K2CuBr5 in I4mm by r2SCAN+rVV10 -> K 3p PDOS per atom integrated over occupied states 6.0, barycentre of the filled part of the K 3p band referenced to the valence band edge E_v -12.76 eV, Cu 3d PDOS per atom integrated over occupied states 9.4, barycentre of the filled part of the Cu 3d band referenced to the valence band edge E_v -2.58 eV, Br 4p PDOS per atom integrated over occupied states 5.5, barycentre of the filled part of the Br 4p band referenced to the valence band edge E_v -2.05 eV
Ba3Pt2Sb4 in C2/m by r2SCAN+rVV10 -> Ba 5p PDOS per atom integrated over occupied states 6.0, occupied Ba 5p band centre relative to E_F -13.88 eV, Pt 5d PDOS per atom integrated over occupied states 9.2, occupied Pt 5d band centre relative to E_F -3.34 eV, Sb 5s PDOS per atom integrated over occupied states 1.8, occupied Sb 5s band centre relative to E_F -9.56 eV
kyawthuite (BiSbO4) in C2/c by r2SCAN -> Sb 5p PDOS per atom integrated over occupied states 1.1, barycentre of the filled part of the Sb 5p band referenced to the valence band edge E_v -4.91 eV, O 2p PDOS per atom integrated over occupied states 5.0, barycentre of the filled part of the O 2p band referenced to the valence band edge E_v -2.78 eV
Sr5Ga2Sn in I4/mcm by r2SCAN -> Ga 4s PDOS per atom integrated over occupied states 1.5, occupied Ga 4s band centre relative to E_F -5.78 eV, Ga 4p PDOS per atom integrated over occupied states 3.1, occupied Ga 4p band centre relative to E_F -1.17 eV, Sn 5s PDOS per atom integrated over occupied states 1.7, occupied Sn 5s band centre relative to E_F -6.74 eV
CuZnGe2O6 in C2/c by r2SCAN+U -> Ge 4p PDOS per atom integrated over occupied states 1.0, barycentre of the filled part of the Ge 4p band referenced to the valence band edge E_v -4.76 eV, O 2p PDOS per atom integrated over occupied states 5.1, barycentre of the filled part of the O 2p band referenced to the valence band edge E_v -3.11 eV
Ba4Pd3Ge in Pmm2 by r2SCAN -> Ge 4p PDOS per atom integrated over occupied states 3.8, occupied Ge 4p band centre relative to E_F -1.49 eV
V5W2Mo5 in C2/m by r2SCAN -> V 3d PDOS per atom integrated over occupied states 3.9, occupied V 3d band centre relative to E_F -1.58 eV, W 5d PDOS per atom integrated over occupied states 5.0, occupied W 5d band centre relative to E_F -2.40 eV, Mo 4d PDOS per atom integrated over occupied states 5.3, occupied Mo 4d band centre relative to E_F -2.48 eV
Zr5Al3N in P63/mcm by r2SCAN -> Zr 4d PDOS per atom integrated over occupied states 2.9, occupied Zr 4d band centre relative to E_F -1.82 eV, Al 3p PDOS per atom integrated over occupied states 2.3, occupied Al 3p band centre relative to E_F -1.86 eV, N 2p PDOS per atom integrated over occupied states 4.1, occupied N 2p band centre relative to E_F -4.45 eV
MnFe2PtN in P4/mmm by r2SCAN -> Mn 3d PDOS per atom integrated over occupied states 5.5, occupied Mn 3d band centre relative to E_F -2.95 eV, Fe 3d PDOS per atom integrated over occupied states 6.5, occupied Fe 3d band centre relative to E_F -3.33 eV, Pt 5d PDOS per atom integrated over occupied states 9.1, occupied Pt 5d band centre relative to E_F -3.46 eV
WGe2 in I4/mmm by r2SCAN -> W 5d PDOS per atom integrated over occupied states 5.3, occupied W 5d band centre relative to E_F -2.93 eV, Ge 4s PDOS per atom integrated over occupied states 1.3, occupied Ge 4s band centre relative to E_F -9.25 eV, Ge 4p PDOS per atom integrated over occupied states 2.6, occupied Ge 4p band centre relative to E_F -4.76 eV
InP3 in R-3m by r2SCAN -> In 5s PDOS per atom integrated over occupied states 1.1, occupied In 5s band centre relative to E_F -5.58 eV, In 5p PDOS per atom integrated over occupied states 1.7, P 3p PDOS per atom integrated over occupied states 3.4, occupied P 3p band centre relative to E_F -3.63 eV
K2CuAl3F12 in R-3m by r2SCAN -> F 2p PDOS per atom integrated over occupied states 5.7, barycentre of the filled part of the F 2p band referenced to the valence band edge E_v -7.36 eV
SrAuGa3 in I4mm by r2SCAN -> Au 5d PDOS per atom integrated over occupied states 9.6, occupied Au 5d band centre relative to E_F -5.18 eV, Ga 4s PDOS per atom integrated over occupied states 1.2, occupied Ga 4s band centre relative to E_F -6.30 eV, Ga 4p PDOS per atom integrated over occupied states 2.3, occupied Ga 4p band centre relative to E_F -3.20 eV
CsMg4AsP2 in P4/mmm by r2SCAN+rVV10 -> P 3p PDOS per atom integrated over occupied states 4.9, barycentre of the filled part of the P 3p band referenced to the valence band edge E_v -1.19 eV
C2H9GaN2 in Cc by r2SCAN+rVV10 -> N 2p PDOS per atom integrated over occupied states 3.5, barycentre of the filled part of the N 2p band referenced to the valence band edge E_v -4.62 eV, H 1s PDOS per atom integrated over occupied states 0.8, barycentre of the filled part of the H 1s band referenced to the valence band edge E_v -4.76 eV, Ga 4s PDOS per atom integrated over occupied states 0.9, barycentre of the filled part of the Ga 4s band referenced to the valence band edge E_v -6.36 eV
BaPbCd2F8 in I-4m2 by r2SCAN -> Cd 4d PDOS per atom integrated over occupied states 10, barycentre of the filled part of the Cd 4d band referenced to the valence band edge E_v -6.04 eV, F 2p PDOS per atom integrated over occupied states 5.7, barycentre of the filled part of the F 2p band referenced to the valence band edge E_v -2.57 eV
FeGa2SeS3 in P1 by r2SCAN -> Fe 3d PDOS per atom integrated over occupied states 6.4, barycentre of the filled part of the Fe 3d band referenced to the valence band edge E_v -3.14 eV, Ga 4s PDOS per atom integrated over occupied states 1.0, barycentre of the filled part of the Ga 4s band referenced to the valence band edge E_v -8.38 eV, Ga 4p PDOS per atom integrated over occupied states 1.7, Se 4p PDOS per atom integrated over occupied states 4.6
HfCo2RuB in P4/mmm by r2SCAN -> Hf 5d PDOS per atom integrated over occupied states 2.8, occupied Hf 5d band centre relative to E_F -3.15 eV, Co 3d PDOS per atom integrated over occupied states 7.9, occupied Co 3d band centre relative to E_F -2.33 eV, Ru 4d PDOS per atom integrated over occupied states 7.4, occupied Ru 4d band centre relative to E_F -3.29 eV
Zn2VIO7 in Pc by r2SCAN -> O 2p PDOS per atom integrated over occupied states 5.0, barycentre of the filled part of the O 2p band referenced to the valence band edge E_v -2.59 eV
CuFeAlO4 in P4122 by r2SCAN+U -> O 2p PDOS per atom integrated over occupied states 5.2, barycentre of the filled part of the O 2p band referenced to the valence band edge E_v -3.40 eV
C10H6BrN3S in P-1 by r2SCAN+rVV10 -> S 3p PDOS per atom integrated over occupied states 3.7, barycentre of the filled part of the S 3p band referenced to the valence band edge E_v -3.96 eV, Br 4p PDOS per atom integrated over occupied states 5.0, barycentre of the filled part of the Br 4p band referenced to the valence band edge E_v -3.18 eV
Sc4RuPt3 in P4/mmm by r2SCAN -> Sc 3d PDOS per atom integrated over occupied states 1.8, occupied Sc 3d band centre relative to E_F -2.83 eV, Ru 4d PDOS per atom integrated over occupied states 7.5, occupied Ru 4d band centre relative to E_F -2.11 eV, Pt 5d PDOS per atom integrated over occupied states 9.0, occupied Pt 5d band centre relative to E_F -3.87 eV
CrSbO4 in P21/c by r2SCAN+U -> Cr 3d PDOS per atom integrated over occupied states 4.0, barycentre of the filled part of the Cr 3d band referenced to the valence band edge E_v -2.19 eV, Sb 5s PDOS per atom integrated over occupied states 0.7, barycentre of the filled part of the Sb 5s band referenced to the valence band edge E_v -9.05 eV, Sb 5p PDOS per atom integrated over occupied states 1.0, barycentre of the filled part of the Sb 5p band referenced to the valence band edge E_v -5.87 eV
Ta2Ir2Au in P4/mbm by r2SCAN -> Ta 5d PDOS per atom integrated over occupied states 3.9, occupied Ta 5d band centre relative to E_F -3.32 eV, Ir 5d PDOS per atom integrated over occupied states 7.9, occupied Ir 5d band centre relative to E_F -3.77 eV, Au 5d PDOS per atom integrated over occupied states 9.6, occupied Au 5d band centre relative to E_F -4.66 eV